Q: What does PBEsol on r²SCAN geometries give for dissolved Au in Ti2N [P42/mnm] (rich limits set by the pure elements or spontaneous vacancies, ignoring other compounds) (remark: not checked against measurements)?
A: The Ti-rich equilibrium activation enthalpy of interstitial diffusion, with its most stable site as the zero of energy is 1.54 eV and the N-rich equilibrium activation enthalpy of interstitial diffusion, with its most stable site as the zero of energy is 3.54 eV.